First-principles data

LAK on r2SCAN geometries predicts that an O atom (bonded to 4 Zn at 1.91 to 2.15 Å) in a-Ga-Zn-O (cation ratio Ga:Zn = 1:2) (defect-free, quenched sample 2) (remark: such values missed their lab check; a learned potential made the glass) has a ¹⁷O quadrupolar coupling constant C_Q of 3.59 MHz.
LAK on r2SCAN geometries gives an O atom (bonded to 2 In and 2 Ga at 1.90 to 2.47 Å) in amorphous In-Ga-Zn oxide (In:Ga:Zn = 1:2:1) (defect-free, quenched sample 3) (remark: such values missed their lab check; a learned potential made the glass) a ¹⁷O quadrupolar coupling constant C_Q of 3.09 MHz.
LAK on r2SCAN geometries gives an O atom (bonded to 1 Ga and 2 Zn; 3.47 Å from the defect) at an O vacancy (charge 0; the missing O was bonded to 2 Ga and 2 Zn; nearest metals Ga at 1.4 Å, Ga at 1.6 Å, Zn at 2.3 Å, Zn at 2.8 Å and Zn at 2.9 Å) in a-Ga-Zn-O (cation ratio Ga:Zn = 1:1) (remark: such values missed their lab check; a learned potential made the glass) a ¹⁷O quadrupolar coupling constant C_Q of -4.34 MHz.
LAK on r2SCAN geometries gives an O atom (bonded to 4 In; to 4 In and 1 Zn without the defect; 3.76 Å from the defect) at an O vacancy (charge +2; the missing O was bonded to 3 In and 1 Ga; nearest metals Ga at 2.2 Å, In at 2.3 Å, In at 2.4 Å, In at 2.5 Å and Zn at 3.2 Å) in amorphous In-Ga-Zn oxide (In:Ga:Zn = 3:1:2) (remark: such values missed their lab check; a learned potential made the glass) a ¹⁷O quadrupolar coupling constant C_Q of 1.52 MHz.
LAK on r2SCAN geometries gives an O atom (bonded to 2 In, 1 Ga and 1 Zn; 3.21 Å from the defect) at interstitial H (charge -1; as H on metal; nearest metals In at 1.9 Å, In at 2.0 Å, Zn at 3.1 Å, Zn at 3.3 Å and Zn at 3.5 Å) in amorphous In-Ga-Zn oxide (In:Ga:Zn = 2:1:2) (remark: such values missed their lab check; a learned potential made the glass; usually not the lowest form at this charge; includes a lasting rearrangement of the glass) a ¹⁷O quadrupolar coupling constant C_Q of -1.71 MHz.
LAK on r2SCAN geometries gives an O atom (bonded to 1 In and 3 Zn; 3.01 Å from the defect) at an O vacancy holding one H (charge +1; as H on metal; the missing O was bonded to 4 Zn; nearest metals Zn at 1.8 Å, Zn at 1.8 Å, Zn at 2.4 Å, Zn at 2.9 Å and Zn at 3.1 Å) in a-In-Zn-O (cation ratio In:Zn = 1:5) (remark: such values missed their lab check; a learned potential made the glass) a ¹⁷O quadrupolar coupling constant C_Q of -2.77 MHz.
LAK on r2SCAN geometries gives an O atom (bonded to 2 Ga and 1 Zn; 2.84 Å from the defect) at an O vacancy holding one H (charge +1; as H on metal; the missing O was bonded to 2 Ga and 1 Zn; nearest metals Ga at 1.9 Å, Zn at 2.4 Å, Ga at 2.9 Å, Ga at 3.0 Å and In at 3.5 Å) in amorphous InGaZnO4 (remark: such values missed their lab check; a learned potential made the glass) a ¹⁷O quadrupolar coupling constant C_Q of 5.23 MHz.
LAK on r2SCAN geometries predicts that an O atom (bonded to 3 In and 1 Zn at 2.00 to 2.26 Å) in amorphous In-Zn oxide (In:Zn = 1:1) (defect-free, quenched sample 4) (remark: such values missed their lab check; a learned potential made the glass) has a ¹⁷O quadrupolar coupling constant C_Q of -1.15 MHz.
LAK on r2SCAN geometries predicts that an O atom (bonded to 1 In and 3 Zn; 3.37 Å from the defect) at interstitial H (charge -1; as a hydroxyl; nearest metals In at 2.6 Å, In at 2.7 Å, In at 2.7 Å, Zn at 2.8 Å and Ga at 2.9 Å) in amorphous In-Ga-Zn oxide (In:Ga:Zn = 5:1:6) (remark: such values missed their lab check; a learned potential made the glass; metals trap two of the electrons, and in HSE06 such forms are almost never as stable as charge +1; includes a lasting rearrangement of the glass) has a ¹⁷O quadrupolar coupling constant C_Q of -1.48 MHz.
HSE06 on r2SCAN geometries predicts that an O atom (bonded to 2 In and 1 Ga; 3.84 Å from the defect) at interstitial H (charge -1; as a hydroxyl; nearest metals Zn at 2.7 Å, Ga at 2.7 Å, Zn at 2.7 Å, In at 2.8 Å and In at 3.0 Å) in amorphous In-Ga-Zn oxide (In:Ga:Zn = 4:2:3) (remark: such values missed their lab check; a learned potential made the glass; metals trap two of the electrons, and in HSE06 such forms are almost never as stable as charge +1; includes a lasting rearrangement of the glass) has a ¹⁷O quadrupolar coupling constant C_Q of 3.77 MHz.
LAK on r2SCAN geometries predicts that an O atom (bonded to 3 In and 1 Ga at 1.91 to 2.58 Å) in a-In-Ga-O (cation ratio In:Ga = 3:1) (defect-free, quenched sample 2) (remark: such values missed their lab check; a learned potential made the glass) has a ¹⁷O quadrupolar coupling constant C_Q of -2.25 MHz.
HSE06 on r2SCAN geometries gives an O atom (bonded to 3 In and 1 Ga at 1.86 to 2.41 Å) in amorphous In-Ga-Zn-O (In:Ga:Zn = 2:2:1) (defect-free, quenched sample 8) (remark: such values missed their lab check; a learned potential made the glass) a ¹⁷O quadrupolar coupling constant C_Q of -3.05 MHz.
DFT (r2SCAN) gives an O atom (bonded to 4 In; 2.65 Å from the defect) at an O vacancy holding one H (charge -1; as H on metal; the missing O was bonded to 4 In; nearest metals Ga at 1.7 Å, In at 1.7 Å, In at 1.8 Å, In at 3.2 Å and Zn at 3.6 Å) in amorphous In-Ga-Zn oxide (In:Ga:Zn = 4:1:1) (remark: such values missed their lab check; a learned potential made the glass; it may ionize in a larger cell; metals trap two of the electrons, and in HSE06 such forms are almost never as stable as charge +1) a ¹⁷O quadrupolar coupling constant C_Q of -1.66 MHz and an electric-field-gradient (EFG) asymmetry η of 0.38.
r2SCAN with semicore states gives an O atom (bonded to 1 In, 1 Ga and 1 Zn at 1.85 to 2.14 Å) in amorphous In-Ga-Zn-O (In:Ga:Zn = 1:3:2) (defect-free, quenched sample 1) (remark: such values missed their lab check; a learned potential made the glass) a ¹⁷O quadrupolar coupling constant C_Q of 4.74 MHz.
HSE06 on r2SCAN geometries predicts that an O atom (bonded to 4 In; 3.84 Å from the defect) at interstitial H (charge +1; as a hydroxyl; nearest metals In at 2.5 Å, In at 2.7 Å, Zn at 2.8 Å, In at 2.9 Å and In at 3.0 Å) in amorphous In-Ga-Zn-O (In:Ga:Zn = 5:1:3) (remark: such values missed their lab check; a learned potential made the glass) has a ¹⁷O quadrupolar coupling constant C_Q of 0.94 MHz.
HSE06 on r2SCAN geometries gives an O atom (bonded to 1 In and 2 Ga at 1.83 to 2.12 Å) in a-In-Ga-O (cation ratio In:Ga = 1:1) (defect-free, quenched sample 4) (remark: such values missed their lab check; a learned potential made the glass) a ¹⁷O quadrupolar coupling constant C_Q of 6.32 MHz.